BiLi3 (space group P63/mmc, #194) | PBE | cell volume per atom 21 Å³ per atom